orthorhombic As$_9$P$_2$Rb$_3$ (space group Pbcn, No. 60) / r2SCAN+rVV10 / calculated electronic band gap: 1.7 eV